DFT results

We ran r²SCAN+rVV10 shifted to the HSE06 gap on Li3NdPm2Te6 (C2/m) and found that its refractive index along c* at a wavelength of 589 nm is 3.13, its index of refraction for b-polarized light (589 nm) is 3.36 and its index of refraction for a-polarized light (589 nm) is 3.36.

We ran r²SCAN on RbCuCdO2 (P2/c) and found that its m* of holes at 2° from the c-axis is 1.6 m_0, its m*_h,b is 2.3 m_0 and its m_h at 2° to the (100) plane normal is 6.1 m_0.

We ran r²SCAN on La2YRh2 (P4/mbm) and found that its unscreened Drude ħω_p is 2.63 eV, its lowest principal unscreened plasma frequency is 2.51 eV, its lowest plasmon energy is 10.54 eV, its α_s (opaque sample) is 41 %, its daylight transmittance of a 10 nm film is 17 % and its spectral width of the indefinite-permittivity range is 0.00 eV.

We ran r²SCAN on CaPdPtGa5 (Imm2) and found that its volume is 18.1 Å^3/atom.

When LiPdF6 (R-3) is calculated with r²SCAN, the CIE L* is 31, the a* is 10, the CIE b* is -13 and the chroma in the CIE L*a*b* colour space is 16.

We ran r²SCAN+U on MnCr2Ti3(PO4)6 (P1) and found that its mean atoms-in-molecules (AIM) basin volume for Mn is 9.6 Å³, its mean atoms-in-molecules (AIM) basin volume for Cr is 11.9 Å³, its mean atoms-in-molecules (AIM) basin volume for Ti is 6.9 Å³, its mean atoms-in-molecules (AIM) basin volume for P is 2.8 Å³ and its mean atoms-in-molecules (AIM) basin volume for O is 15.4 Å³.

We ran r²SCAN on CsK2LaV2O8 (P21/m) and found that its volume is 17.0 Å^3/atom.

We ran r²SCAN+rVV10 on CeHIBr (P-3m1) and found that its absolute value of the spin moment μ_S at the Ce site (SOC included) is 0.93 Bohr magnetons and its total spin moment M_spin with spin–orbit coupling (SOC) is 0.99 μB per formula unit.

We ran r²SCAN on La2InGe2 (Pbam) and found that its partial DOS of La 5d states at E_F per eV and La atom is 0.50, its partial DOS of La 4f states at E_F per eV and La atom is 0.067, its partial DOS of In 5s states at E_F per eV and In atom is 0.086, its partial DOS of In 5p states at E_F per eV and In atom is 0.24, its partial DOS of Ge 4s states at E_F per eV and Ge atom is 0.030 and its partial DOS of Ge 4p states at E_F per eV and Ge atom is 0.14.

We ran r²SCAN on BaPtAg (P-6m2) and found that its electron occupation of the 5p subshell per barium atom is 6.0, its barycentre of the filled part of the Ba 5p band referenced to the Fermi energy is -13.44 eV, its electron occupation of the 5d subshell per platinum atom is 9.5, its barycentre of the filled part of the Pt 5d band referenced to the Fermi energy is -2.07 eV, its electron occupation of the 4d subshell per silver atom is 9.9 and its barycentre of the filled part of the Ag 4d band referenced to the Fermi energy is -4.77 eV.

We ran r²SCAN on WMo3 (Immm) and found that its average QTAIM charge of W is -0.15 e and its average QTAIM charge of Mo is 0.05 e.

We ran r²SCAN with spin–orbit coupling on rhombohedral caesium lead fluoride and found that its spin-orbit-induced spin splitting in the valence band is 31 meV, its linear-in-k valence-band spin-splitting parameter is 0.42 eV Å, its conduction-electron spin splitting is 270 meV and its spin-splitting coefficient α_CB is 1.4 eV Å.

When Cs2TlF5 (C2/m) is calculated with r²SCAN, the formation energy relative to the convex hull is 0.0 meV per atom, the cohesive energy (E_coh) is 3.56 eV atom⁻¹, the density is 5.62 g cm⁻³ and the formation energy per atom including spin-orbit coupling is -2.564 eV atom⁻¹.

When Ca12MgCu5 (Immm) is calculated with r²SCAN, the volume is 30.3 Å^3/atom.

When double perovskite LiSm2IrO6 is calculated with r²SCAN, the second-order elastic constant C11 is 191 GPa, the second-order elastic constant C12 is 98.7 GPa, the second-order elastic constant C13 is 91.3 GPa, the second-order elastic constant C22 is 180 GPa, the second-order elastic constant C23 is 109 GPa and the second-order elastic constant C33 is 222 GPa.

We ran r²SCAN+rVV10 on HgC2NH8Br3 (P21/m) and found that its mean atoms-in-molecules (AIM) basin volume for N is 12.7 Å³, its mean atoms-in-molecules (AIM) basin volume for H is 5.4 Å³, its mean atoms-in-molecules (AIM) basin volume for Hg is 24.5 Å³, its mean atoms-in-molecules (AIM) basin volume for C is 9.1 Å³ and its mean atoms-in-molecules (AIM) basin volume for Br is 38.2 Å³.

We ran r²SCAN on PdPtZn (Cm) and found that its plasma frequency is 5.74 eV, its Fermi-surface rms average of v_F is 6.77 ×10⁵ m/s, its ρ_0λ product is 10.6 ×10⁻¹⁶ Ω m², its plasma frequency along the direction where it is lowest is 4.64 eV, its maximum plasma frequency is 6.97 eV and its resistivity–mean free path product along the best axis is 6.72 ×10⁻¹⁶ Ω m².

We ran r²SCAN+U on AgCrOF4 (P-1) and found that its μ_Ag is -0.48 Bohr magnetons, its μ_Cr is 1.71 Bohr magnetons and its μ_O is -0.38 Bohr magnetons.

When ZnGa4 (Fmmm) is calculated with r²SCAN, the spectral width of the indefinite-permittivity range is 0.00 eV and the average interband ε₂ between 800 and 2500 nm is 51.

When BaCu2Zn (Pmmn) is calculated with r²SCAN, the electron occupation of the 5p subshell per barium atom is 6.0, the barycentre of the filled part of the Ba 5p band referenced to the Fermi energy is -14.22 eV, the electron occupation of the 3d subshell per copper atom is 9.8, the barycentre of the filled part of the Cu 3d band referenced to the Fermi energy is -3.16 eV, the electron occupation of the 3d subshell per zinc atom is 10 and the barycentre of the filled part of the Zn 3d band referenced to the Fermi energy is -7.43 eV.

When Y4ScIn5 (P4/mmm) is calculated with r²SCAN (remark: metallic, and in good metals electrons carry most of the heat), the B/G ratio is 2.58, the P-wave velocity V_P is 3.90 km/s, the transverse sound velocity is 1.97 km/s, the average elastic wave velocity v_m is 2.21 km/s, the Debye temperature θ_D is 223 K and the theoretical minimum κ_L is 0.50 W m-1 K-1.

We ran r²SCAN on CrRh2Zn (Fm-3m) and found that its partial DOS of Cr 3d states at E_F per eV and Cr atom is 0.47, its partial DOS of Rh 4d states at E_F per eV and Rh atom is 0.43 and its partial DOS of Zn 3d states at E_F per eV and Zn atom is 0.004.

We ran r²SCAN on silicon diphosphate (P63/m) and found that its electron occupation of the 3p subshell per silicon atom is 1.0, its Si 3p-band center vs. VBM (occupied states) is -6.96 eV, its electron occupation of the 3p subshell per phosphorus atom is 1.1, its P 3p-band center vs. VBM (occupied states) is -5.99 eV, its electron occupation of the 2p subshell per oxygen atom is 5.1 and its O 2p-band center vs. VBM (occupied states) is -3.17 eV.

When Sn2SeS (Pmn21) is calculated with r²SCAN+rVV10, the theoretical V(∂E_g^dir/∂V) is 4.45 eV and the hydrostatic bulk modulus is 29.6 GPa.

We ran r²SCAN on SrRhIr (Imma) and found that its density of states at the Fermi level is 0.93 per eV per atom.

When FeCo6Si3 (P21/m) is calculated with r²SCAN, the average QTAIM charge of Fe is 0.42 e, the average QTAIM charge of Co is -0.28 e and the average QTAIM charge of Si is 0.42 e.

When Ca4ZnIn2 (R-3m) is calculated with r²SCAN, the electron occupation of the 3d subshell per zinc atom is 10, the barycentre of the filled part of the Zn 3d band referenced to the Fermi energy is -7.09 eV, the electron occupation of the 5s subshell per indium atom is 1.6, the barycentre of the filled part of the In 5s band referenced to the Fermi energy is -5.20 eV, the electron occupation of the 5p subshell per indium atom is 3.6 and the barycentre of the filled part of the In 5p band referenced to the Fermi energy is -0.96 eV.

We ran r²SCAN on La2PdAl10 (I4/mmm) and found that its partial DOS of La 5d states at E_F per eV and La atom is 0.32, its partial DOS of La 4f states at E_F per eV and La atom is 0.14, its partial DOS of Pd 4d states at E_F per eV and Pd atom is 0.040 and its partial DOS of Al 3p states at E_F per eV and Al atom is 0.16.

We ran r²SCAN+U on CdMoO2(PO4) (P21/c) and found that its average QTAIM charge of Cd is 1.46 e, its average QTAIM charge of Mo is 2.66 e, its average QTAIM charge of P is 3.89 e and its average QTAIM charge of O is -1.33 e.

When Ti2MnCoPt2Al2 (P-4m2) is calculated with r²SCAN, the absolute value of the spin moment μ_S at the Co site (SOC included) is 1.65 Bohr magnetons.

We ran r²SCAN+U on CuMgMn3O8 (C2/m) and found that its ΔH_f is -1.84 eV atom⁻¹.

When Y3NiIn3Ge2 (P-62m) is calculated with r²SCAN, the size of the Ge NMR quadrupolar coupling C_Q is 51.4 MHz and the Ge NQR frequency ν_NQR (highest line) is 8.57 MHz.